First-principles data

## otherwise clean Si(001)-2×1 under −3.0% in-plane strain, reaction SiH2Cl* → SiH2* + Cl* (decomposition of an adsorbed fragment; the group's Cl moves to a surface Si atom that is three or more bonds from its site, and its Si atom bonds to a surface Si atom that is two bonds from its site) at the two atoms of one dimer (Si-SiH2Cl and Si-Cl), 2.22 nm² cell
r2SCAN+rVV10 results
zero-point vibrational energy correction to the barrier height: -0.01 eV